Simulation summary

At the r²SCAN+rVV10 level, the cubic Ag2MoO4(110)/TiO2(110) [P42/mnm] interface shows a work of separation of 0.746 J/m², a shortest distance across of 1.90 Å and an interface dipole of -0.563 eV.